Calculated properties

Within r2SCAN, an O vacancy with added F near the interface of amorphous HfO2 on amorphous InGa3Zn2O8 (2.0 Å into the amorphous HfO2 from interface 1) (remark: one site in one model; includes a wider rearrangement of the stack; a lower structure may be missing; not checked against measurements) is found to have a binding energy (positive if bound) relative to interstitial F 4.0 Å into the amorphous HfO2 (Fermi level at the VBM of amorphous InGa3Zn2O8) of -0.61 eV, a binding energy (positive if bound) relative to interstitial F 4.0 Å into the amorphous HfO2 (Fermi level at mid-gap of amorphous InGa3Zn2O8) of 0.46 eV and a binding energy (positive if bound) relative to interstitial F 4.0 Å into the amorphous HfO2 (Fermi level at the CBM of amorphous InGa3Zn2O8) of 0.46 eV.